Simulation summary

PET-OMat-S (machine-learned potential) predicts that the (11-20) face of Co2AuCuSn4 (P-3m1, no. 164) (10.1 Å thick) has a surface energy per unit area of 0.98 J/m^2.
LDA predicts that the (0001) face of V4Mo (R-3m, no. 166) (13.0 Å thick) has a computed energy band gap of 0.00 eV.
r2SCAN gives Y8CoCu3S4 (Cm, no. 8) a cell volume per atom of 21.3 Å3/atom.
r2SCAN gives Sr4Pt2Cu6PbAs7 (Cm, no. 8) (well-separated dopants) a minimum Pb–Pb separation of 6.276 angstrom.